Within AMSET without the carriers' screening of phonons (r2SCAN's bands fitted to HSE06's, with spin-orbit coupling), rhombohedral In6TeO12 (R-3, #148) (temperature: 900, bands: hse06, carriers: electrons, doping: 19) is found to have a Seebeck coefficient with 10¹⁹ electrons per cm³ at 900 K by AMSET of -243 μV/K, a peak power factor with electrons at 900 K by AMSET of 2.5 μW/(cm K²), a peak power factor with electrons at 900 K by AMSET along the best axis of 2.6 μW/(cm K²), a ratio of the best axis's peak power factor with electrons at 900 K by AMSET to the worst axis's at that doping of 1.1 and a peak figure of merit with electrons at 900 K for an assumed lattice of 0.18.
Within AMSET without the carriers' screening of phonons (r2SCAN's bands fitted to HSE06's, with spin-orbit coupling), monoclinic CdCu2SiTeS3 (Cm, #8) is found to have a Seebeck coefficient with 10¹⁹ electrons per cm³ at 900 K by AMSET of -262 μV/K and a rate at which polar phonons scatter electrons in the pure crystal at 900 K of 108.3 per ps.
Within AMSET without the carriers' screening of phonons (r2SCAN's bands fitted to HSE06's, with spin-orbit coupling), schafarzikite-type MgSb2O4 (temperature: 900, bands: hse06, carriers: electrons, doping: 19) is found to have a Seebeck coefficient with 10¹⁹ electrons per cm³ at 900 K by AMSET of -489 μV/K, a peak power factor with electrons at 900 K by AMSET of 3.8 μW/(cm K²), a peak power factor with electrons at 900 K by AMSET along the best axis of 9.8 μW/(cm K²), a ratio of the best axis's peak power factor with electrons at 900 K by AMSET to the worst axis's at that doping of 12.0 and a peak figure of merit with electrons at 900 K for an assumed lattice of 0.26.
Within AMSET without the carriers' screening of phonons (r2SCAN's bands fitted to HSE06's, with spin-orbit coupling), HgS (Pnma) (temperature: 900, bands: hse06, carriers: electrons, doping: 19) is found to have a Seebeck coefficient with 10¹⁹ electrons per cm³ at 900 K by AMSET of -471 μV/K, a peak power factor with electrons at 900 K by AMSET of 15.6 μW/(cm K²), a peak power factor with electrons at 900 K by AMSET along the best axis of 26.9 μW/(cm K²), a ratio of the best axis's peak power factor with electrons at 900 K by AMSET to the worst axis's at that doping of 10.2 and a peak figure of merit with electrons at 900 K for an assumed lattice of 0.80.
Within AMSET without the carriers' screening of phonons (r2SCAN's bands fitted to HSE06's, with spin-orbit coupling), monoclinic SnPd3O8 (P2_1/c, #14) (temperature: 900, bands: hse06, carriers: electrons, doping: 19) is found to have a Seebeck coefficient with 10¹⁹ electrons per cm³ at 900 K by AMSET of -435 μV/K.
orthorhombic VCs2SbO6 (Pnma, #62) (temperature: 900, bands: hse06, carriers: electrons, doping: 19) was studied in AMSET without the carriers' screening of phonons (r2SCAN's bands fitted to HSE06's, with spin-orbit coupling), where its Seebeck coefficient with 10¹⁹ electrons per cm³ at 900 K by AMSET equals -522 μV/K, its peak power factor with electrons at 900 K by AMSET equals 1.5 μW/(cm K²), its peak power factor with electrons at 900 K by AMSET along the best axis equals 4.5 μW/(cm K²), its ratio of the best axis's peak power factor with electrons at 900 K by AMSET to the worst axis's at that doping equals 1000 and its peak figure of merit with electrons at 900 K for an assumed lattice equals 0.13.
Within AMSET without the carriers' screening of phonons (r2SCAN's bands fitted to HSE06's, with spin-orbit coupling), cubic Zn3As2Se6 (I-43m, #217) (temperature: 900, bands: hse06, carriers: electrons, doping: 19) is found to have a Seebeck coefficient with 10¹⁹ electrons per cm³ at 900 K by AMSET of -442 μV/K, a peak power factor with electrons at 900 K by AMSET of 5.3 μW/(cm K²), a peak power factor with electrons at 900 K by AMSET along the best axis of 5.3 μW/(cm K²), a ratio of the best axis's peak power factor with electrons at 900 K by AMSET to the worst axis's at that doping of 1.0 and a peak figure of merit with electrons at 900 K for an assumed lattice of 0.36.
TlCuHfS3 (P21/m) (temperature: 900, bands: hse06, carriers: electrons, doping: 19) was studied in AMSET without the carriers' screening of phonons (r2SCAN's bands fitted to HSE06's, with spin-orbit coupling), where its Seebeck coefficient with 10¹⁹ electrons per cm³ at 900 K by AMSET equals -511 μV/K, its peak power factor with electrons at 900 K by AMSET equals 6.5 μW/(cm K²), its peak power factor with electrons at 900 K by AMSET along the best axis equals 16.8 μW/(cm K²), its ratio of the best axis's peak power factor with electrons at 900 K by AMSET to the worst axis's at that doping equals 13.8 and its peak figure of merit with electrons at 900 K for an assumed lattice equals 0.45.